{"compound": "Pt4Sn5", "space_group": "P6_3/mmc", "method": "r²SCAN", "DOS at the Fermi level [per eV per atom]": 0.31}
{"compound": "ScZrSeS", "space_group": "R3m", "method": "r²SCAN", "DOS at the Fermi level [per eV per atom]": 0.79}
{"compound": "Hf4SnPN2", "space_group": "P-6m2", "method": "r²SCAN", "DOS at the Fermi level [per eV per atom]": 0.27}
{"compound": "Ca2PdPt3Ge4", "space_group": "P-4m2", "method": "r²SCAN", "DOS at the Fermi level [per eV per atom]": 0.43}